DFT results

When SrNi2ZrO6 (space group No. 123) (external pressure of 12 GPa) is calculated with GGA-PBEsol, the a is 3.597 Å, the lattice parameter c is 7.465 Å, the mass density is 6.744 g/cc, the average nearest-neighbor distance is 1.960 Å and the ⟨dNN⟩ (Ni site, 6-fold coordination) is 1.840 Å.

When CdHg4S5 (space group I-4m2) (+3% uniaxial strain along [110]) is calculated with GGA-PBE, the strain-induced change in total energy is 1.824 meV per atom and the σ (uniaxial, tension positive) is 0.788 GPa.